| compound | functional | remark | energy change on dissociation at 0 K [eV] |
|---|---|---|---|
| removal of a neutral OH fragment from GaH(OH)⁺ in vacuum to leave GaH⁺ | ωB97M-V//ωB97X-D3(BJ) | not checked against measurements | 4.05 |